Simulation summary

Formula & Symmetry & Case & Theory & Volume [Å³ per atom] \\
\hline
Rh$_2$In$_2$Sn & P$\bar{3}$m1, trigonal & ε$_{biax}$ = +1.5% in the (0001) plane & HSE06 & 19.4 \\
BaPt$_2$As$_2$ & I4/mmm, tetragonal & - & r2SCAN & 21.9 \\